Calculated properties

Task: estimate the HSE06 result for SrGa$_{4}$O$_{7}$ (space group C2/c, no. 15).
Answer: theoretical smallest direct gap 4.365 eV

Q: What does GW (G0W0@HSE06) give for Al$_{2}$CS (space group I-42d, no. 122)?
A: The theoretical smallest direct gap is 2.822 eV.

Task: estimate the rev-vdW-DF2 result for ordered GaSe$_{0.5}$S$_{0.5}$ (space group R3m, no. 160) (under biaxial strain of -1% in the (0001) plane).
Answer: theoretical smallest direct gap 1.246 eV

Task: estimate the r2SCAN result for Tl$_{2}$SCl$_{6}$ (space group Fm-3m, no. 225).
Answer: theoretical smallest direct gap 2.442 eV

Task: estimate the HISS result for palmierite-type Ba$_{3}$Nb$_{2}$O$_{8}$ (space group R-3m, no. 166).
Answer: theoretical smallest direct gap 6.987 eV

Q: What does r2SCAN+D3(BJ) give for LiBeSb (space group F-43m, no. 216)?
A: The theoretical smallest direct gap is 2.220 eV.

Task: estimate the r2SCAN result for In2S3 (space group Imm2) (+1% uniaxial strain along [100]).
Answer: theoretical smallest direct gap 1.324 eV
When unstrained In2S3 (β, I41/amd) is measured, the smallest direct gap is 2.03 eV (300 K, optical).

Task: estimate the DD-RSH-CAM result for Zn2GeSiN4 (space group I-4) (-2% biaxial strain in the (001) plane).
Answer: theoretical smallest direct gap 4.786 eV

Q: What does vdW-DF3-opt1 give for Ag$_{2}$MgSnS$_{3}$Se (space group Cm, no. 8)?
A: The theoretical smallest direct gap is 0.243 eV.

Task: estimate the DD-r2SCANH result for KYS$_{2}$ (space group P6$_{3}$/mmc, no. 194) (in the unit cell of RbYS$_{2}$).
Answer: theoretical smallest direct gap 4.842 eV

Q: What does SOGGA11-X give for ordered Hg$_{0.5}$Zn$_{0.5}$Te (space group P-4m2, no. 115)?
A: The theoretical smallest direct gap is 2.501 eV.

Q: What does HSE06 give for ordered MoS$_{0.5}$Se$_{0.5}$Te (space group R3m, no. 160) (+2.4% equibiaxial strain in (0001), other strain components zero)?
A: The theoretical smallest direct gap is 1.069 eV.

Task: estimate the HSE06 result for chalcopyrite-type LiPN$_{2}$.
Answer: theoretical smallest direct gap 6.001 eV

Task: estimate the DD-r2SCANH result for LiScAlBiO6 (space group R3) (+3% uniaxial strain along [1-100]).
Answer: theoretical smallest direct gap 3.420 eV

Task: estimate the r2SCAN+D3(BJ) result for Ag$_{2}$InBS$_{4}$ (space group I-4, no. 82) (under biaxial strain of +2% in the (001) plane).
Answer: theoretical smallest direct gap 1.769 eV

Q: What does HSE06 give for BaSc$_{2}$ZnSe$_{5}$ (space group I4/mcm, no. 140)?
A: The theoretical smallest direct gap is 0.772 eV.